Calculated properties

DFT (LDA) run on intermetallic ScHgZnAl [F-43m, cubic] finished: V/N = 17.2 Å^3/atom
DFT (LDA) run on indium gallium telluride InGaTe2 [P3m1, trigonal], +2.4% biaxial strain in the (0001) plane finished: V/N = 32.5 Å^3/atom
DFT (PBEsol) run on Cs2AuSb [Cmcm] finished: V/N = 40.3 Å^3/atom
PET-OMat-S (machine-learned potential) run on sodium beryllium antimonide NaBe4Sb3 [R-3m, rhombohedral] finished: V/N = 20.5 Å^3/atom